Computed values

wurtzite GaN (P63mc), Zn on Ga's site next to a vacancy of N, net spin 0 μB at charge +2 and 1 μB at charge +1
functional: HISS
remark: one charge is never the lowest (negative U); such values missed their lab check
emission FWHM at 0 K for electron capture in charge state +2: 0.42 eV

amorphous Ga-Zn oxide (Ga:Zn = 1:2), Ga atom (bonded to 4 O; 3.25 Å from the defect) at an O vacancy holding one H (charge +1; as H on metal; the missing O was bonded to 2 Ga and 1 Zn; nearest metals Zn at 1.9 Å, Ga at 2.0 Å, Ga at 2.4 Å, Zn at 3.2 Å and Ga at 3.3 Å)
functional: r2SCAN meta-GGA
remark: not checked against measurements; a learned potential made the glass; without the cell's charged background, about 0.2 eV higher per unit of positive charge; with the core hole its sign may differ
Ga 1s binding energy shift in the initial-state approximation, relative to the Ga mean in the pristine film: 0.50 eV
initial-state Ga 1s core-level shift (CLS) from the same atom's binding energy in the pristine structure: 0.15 eV

Si(110)–H (one H per top Si atom) modified by 3.2 nm⁻² of added H, recoil ejection of SiH3 from the surface, 1.25 nm² cell, 0 K, one simulation of a 4.1 eV kick along the outward normal to the whole SiH₃ unit, which is anchored by 1 Si-Si bond and whose Si sits 0.91 Å below the top atom
functional: r2SCAN molecular dynamics
E_kin,⊥(SiH₃) at t = 11.77 fs: 3.38 eV
E_kin,⊥(SiH₃) at t = 22.05 fs: 2.53 eV
E_kin,⊥(SiH₃) at t = 37.46 fs: 1.56 eV
E_kin,⊥(SiH₃) at t = 55.54 fs: 0.83 eV
E_kin,⊥(SiH₃) at t = 79.74 fs: 0.45 eV

4H-SiC (P63mc), Sc on Si's site next to a vacancy of C, on the hexagonal site of C and the quasi-cubic site of Si, net spin 0 μB at charge -1 and 1 μB at charge -2
functional: DD-r2SCAN
remark: the spin is unsure
E(−/2−) - E_VBM: 2.78 eV
E_CBM - E(−/2−): 0.72 eV

monoclinic HfO2 (P21/c), Si on Hf's site next to a vacancy of O, on the O site with 3 Hf neighbours at a mean 2.08 Å, net spin 1 μB at charge +1 and 0 μB at charge 0, in a metastable form at charge +1
functional: DD-r2SCAN
remark: one charge is never the lowest (negative U); such values missed their lab check
E(q = +1, R_eq of q = 0) − E(q = +1, R_eq of q = +1): 1.53 eV
S_HR in charge state +1, from the geometry of charge state 0: 46
ħω_eff, charge state q = +1, along the +1/0 configuration coordinate: 29 meV
E(q = 0, R_eq of q = +1) − E(q = 0, R_eq of q = 0): 1.53 eV
S_HR in charge state 0, from the geometry of charge state +1: 40
ħω_eff, charge state q = 0, along the +1/0 configuration coordinate: 34 meV

a-In-Zn-O (cation ratio In:Zn = 2:1), In atom (with a share of the trapped electrons; neighbours O at 2.04, 2.19 and 2.51 Å; nearest metal In at 2.88 Å; 2.97 Å from the defect) at an O vacancy holding one H (charge -1; as H on metal; the missing O was bonded to 3 In; nearest metals In at 1.8 Å, In at 2.0 Å, In at 3.0 Å, In at 3.5 Å and Zn at 3.5 Å)
functional: HSE06 on r2SCAN geometries
remark: such values missed their lab check, which had only other elements; a learned potential made the glass; it may ionize in a larger cell; metals trap two of the electrons, and in HSE06 such forms are almost never as stable as charge +1; includes a lasting rearrangement of the glass
indium-115 quadrupolar coupling C_Q: -522 MHz
electric field gradient asymmetry parameter: 0.79

Ga vacancy near the a-HfO₂/a-InGa₃Zn₂O₈ heterojunction, 3.0 angstroms inside the InGa₃Zn₂O₈ (amorphous) from interface 1
functional: TASK
remark: one site in one model; one charge is only metastable; the glass itself may hold the carrier; the defect moves or rebonds away from this site; includes a wider rearrangement of the stack; a lower state of another sort isn't counted; the same calculation in HSE06 missed its lab check
+3/+2 trap level above the valence band edge of amorphous InGa₃Zn₂O₈: -0.66 eV

AlAs (aluminum arsenide) (#216), recoil event initiated on the arsenic sublattice, one simulation of a primary knock-on atom with 4 bonds to aluminum, 0 K cell of 144 atoms, launched with 11.9 eV roughly 3° off [1̄1̄1̄] and 3° from head-on toward a bonded neighbor, launch line passing 0.1 Å from the aluminum atom 2.5 Å ahead
functional: r2SCAN meta-GGA
remark: not checked against measurements
total formation energy of the relaxed residual defects: 5.43 eV